{"compound": "wurtzite aluminum nitride", "space_group": "#186", "system": "oxygen-lithium pair (O_N–Li_Al), charge 0, spin 1/2, about Cs symmetry, nucleus: N with 3 Al at 1.89 Å and 1 Li at 2.35 Å, with the most spin", "method": "HSE06", "¹⁴N principal hyperfine coupling constant (smallest in magnitude) [MHz]": -13.4, "intermediate-magnitude principal value of the ¹⁴N hyperfine tensor [MHz]": -13.4, "¹⁴N hyperfine A-tensor eigenvalue with the largest absolute value [MHz]": 89.9, "core-polarization contribution to the ¹⁴N isotropic hyperfine coupling constant [MHz]": -34.0}
{"compound": "β-Si3N4", "space_group": "P63/m", "system": "Pd on Si's site, charge -3, spin 1/2, about C1 symmetry, nucleus: N with 3 Si at 1.72 to 1.77 Å, 4.73 Å from the atom with the most spin", "method": "HSE06", "¹⁴N principal hyperfine coupling constant (smallest in magnitude) [MHz]": 3.40, "intermediate-magnitude principal value of the ¹⁴N hyperfine tensor [MHz]": 3.47, "¹⁴N hyperfine A-tensor eigenvalue with the largest absolute value [MHz]": 5.05, "core-polarization contribution to the ¹⁴N isotropic hyperfine coupling constant [MHz]": -0.42}
{"compound": "hexagonal gallium nitride", "system": "magnesium-beryllium pair (Mg_Ga–Be_Ga), charge -1, spin 1/2, about C1 symmetry, nucleus: N with 1 Be at 1.83 Å, 2 Ga at 1.96 to 1.97 Å and 1 Mg at 2.21 Å, with the most spin", "method": "HSE06", "¹⁴N principal hyperfine coupling constant (smallest in magnitude) [MHz]": -9.89, "intermediate-magnitude principal value of the ¹⁴N hyperfine tensor [MHz]": -10.3, "¹⁴N hyperfine A-tensor eigenvalue with the largest absolute value [MHz]": 86.8, "core-polarization contribution to the ¹⁴N isotropic hyperfine coupling constant [MHz]": -32.8}
{"compound": "sinoite (disilicon dinitride oxide)", "system": "oxygen-carbon pair (O_N–C_N), charge +1, spin 1/2, about C1 symmetry, nucleus: N with 3 Si at 1.69 to 1.74 Å, 2.82 Å from the atom with the most spin", "method": "HSE06", "¹⁴N principal hyperfine coupling constant (smallest in magnitude) [MHz]": 5.67, "intermediate-magnitude principal value of the ¹⁴N hyperfine tensor [MHz]": 5.72, "¹⁴N hyperfine A-tensor eigenvalue with the largest absolute value [MHz]": 10.9, "core-polarization contribution to the ¹⁴N isotropic hyperfine coupling constant [MHz]": -1.50}